Simulation summary

Compound  Symmetry  Case  Method  Remark  Result
Co₁₂ZnAl₃  P4/mmm  -  GGA-PBE  -  density of states N(E) averaged over approximately E_F ± 0.4 eV 1.440 states/eV per atom; spin polarisation in the vicinity of the Fermi level -75.67 %; max. atomic spin moment m_s 1.582 Bohr magnetons
Hf₅ZrN₆  P-6m2  -3.6% (11-20) biaxial strain  GGA-PBE  -  density of states N(E) averaged over approximately E_F ± 0.4 eV 0.214 states/eV per atom; energy difference ΔE with respect to the unstrained lattice 60.50 meV per atom; average in-plane normal stress (+ tensile, − compressive) -23.72 GPa
TaCr₂  P6₃/mmc  -  GGA-PBEsol  -  density of states N(E) averaged over approximately E_F ± 0.4 eV 1.005 states/eV per atom
Mn2CoNi  Pmmm  -  r2SCAN meta-GGA  -  density of states N(E) averaged over approximately E_F ± 0.4 eV 0.861 states/eV per atom; spin polarisation in the vicinity of the Fermi level -43.61 %; max. atomic spin moment m_s 3.236 Bohr magnetons
TiNb₄VN₆  Pmm2  at 12 GPa  LAK  -  density of states N(E) averaged over approximately E_F ± 0.4 eV 0.479 states/eV per atom
Au2Ni2Pd2InGe  P3m1  at 1.5 GPa  GGA-PBEsol  doubtful  density of states N(E) averaged over approximately E_F ± 0.4 eV 0.772 states/eV per atom
ordered TiS₁.₇₅Te₀.₂₅  Pm  -2% (001) biaxial strain  DFT-LDA  -  density of states N(E) averaged over approximately E_F ± 0.4 eV 0.467 states/eV per atom
Sn₃Si₄C₅Ge₂  Cm  at 3 GPa  r2SCAN meta-GGA  -  density of states N(E) averaged over approximately E_F ± 0.4 eV 0.146 states/eV per atom